Simulation summary

PET-OMAD-S (machine-learned potential) gives monoclinic Al8 Hf2 Mg1 N12 Zn1 in Cm, no. 8 (remark: doubtful: the cell and its end members may not have kept one structure) an energy of mixing from MgAl4HfN6 and ZnAl4HfN6 in the Cm structure of 0.456 meV/atom.